{"formula": "CaCdGe", "sg": "P4/nmm", "case": "keeping the CaMgGe lattice", "xc": "HSE", "calculated band gap [eV]": 0.0}